PET-OMAD-S (machine-learned potential) predicts that SiGe (space group I212121) has a cell volume per atom of 21.2 Å^3/atom.